Simulation summary

| crystal | symmetry | system | method | remark | result |
|---|---|---|---|---|---|
| Lu₂CrO₆ | I4̄2m, #121 | with the lattice vectors of Lu₂MoO₆ | HSE06+BSE | doubtful | Eb (lowest direct exciton) 2.004 eV; lowest bright exciton energy 2.480 eV |
| WNi2 | Immm | +2% biaxial strain in the (001) plane, other dimensions held | PBEsol | - | lowest optical-branch frequency at the BZ center (negative for an imaginary mode) 129.4 1/cm |
| Swarts reagent | Ama2, #40 | pressure: 2 GPa | r2SCAN+D3(BJ) | without LO-TO splitting | highest Γ-point phonon frequency 572 1/cm |
| RbZnSbI6 | P312 | - | MACE-MPA-0 (machine-learned potential) | without LO-TO splitting | highest Γ-point phonon frequency 160 1/cm |
| Sr₃TaVO₈ | R3m, #160 | - | HSE06 | doubtful | directionally averaged hole effective mass (harmonic mean) 2.373 m₀ |
| SrNiGe₃ | I4mm, #107 | - | PBEsol | - | bulk modulus 85 GPa |
| ordered Si₀.₇₅Ge₀.₂₅O₂ | Pmmm, #47 | - | PBEsol | - | computed band gap Eg 3.90 eV |
| Cu₄SnSiS₆ | Cm, #8 | - | r2SCAN+SOC | - | V/N 18.7 Å3/atom |
| PbSi₃CGe₃ | R3m, #160 | - | PBEsol | - | near-Fermi-level density of states (DOS, window half-width ≈ 0.2 eV) 0.054 states/eV per atom |
| GaPbO₃ | P3̄1m, #162 | with the lattice vectors of AlPbO₃ | r2SCAN | without LO-TO splitting | highest Γ-point phonon frequency 712 1/cm |
| Sc₂SiGeSe₆ | R3, #146 | biaxial ε∥ = -1.5%, (0001) plane | r2SCAN+D3(BJ) | - | (0001) out-of-plane strain 0.919 % |
| LiBaSrCuO₄ | Pmmm, #47 | - | SevenNet-l3i5 (machine-learned potential) | - | shear sound speed (polycrystalline) 2.930 km s⁻¹; θD from the mean sound velocity 395.7 K |